Simulation summary

SevenNet-l3i5 (machine-learned potential) gives Ca₂NbSnO₆ in P4/mmm, tetragonal a ΔEf of -2.35 eV per atom.
DFT (PBEsol) predicts that Ge9Si7 in Pm (-1.2% biaxial strain in the (100) plane) has a length of lattice vector a of 6.846 Å, a cell length b of 3.890 Å, a c of 12.75 Å, a theoretical density of 4.160 g/cc, an avg. NN distance rNN of 2.375 Å and a shortest Si–neighbor distance in the first coordination shell of 2.332 Å.
LAK gives Fe₄Co₃ in R3, rhombohedral (at 10 GPa) a DOS near EF (about ±0.2 eV) of 0.763 states/eV per atom, a spin polarization near EF of -68.26 % and a largest local spin magnetic moment μ_spin of 2.831 μB.
DFT (PBEsol) gives V₂O₂S in I4₁md, tetragonal a volume of 14.1 Å3/atom.